Simulation summary

ordered Ga0.75Al0.25P0.75As0.25 (P3m1); DFT (r2SCAN); lattice parameter a: 3.884 Å; lattice constant c: 12.80 Å
ordered Ge0.5Si0.5O2 (P-421m); DFT (PBEsol); lattice parameter a: 4.309 Å; lattice constant c: 5.576 Å; D_calc: 5.285 g/cm³; mean nearest-neighbour distance: 1.794 Å; min. internuclear distance: 1.777 Å
TiSiN2O (Cc); DFT (PBEsol); lattice parameter a: 9.553 Å; lattice constant b: 5.807 Å; lattice constant c: 5.089 Å; D_calc: 2.823 g/cm³; mean nearest-neighbour distance: 1.711 Å; cell angle beta (conventional cell): 90.11 °
IrWO5 (Amm2), Nb atom occupying a W lattice site (Nb_W), 1 out of 4; DFT (PBE); lattice parameter a: 3.789 Å; lattice constant b: 3.949 Å; lattice constant c: 12.53 Å; average bond length at the dopant site (6 nearest neighbors): 1.996 Å; change in average atomic volume: 0.667 %
ordered Cd0.4Zn0.6Se0.4Te0.6 (R3m); DFT (PBE); lattice parameter a: 4.371 Å; lattice constant c: 53.74 Å; D_calc: 5.389 g/cm³; mean nearest-neighbour distance: 2.616 Å; min. internuclear distance: 2.477 Å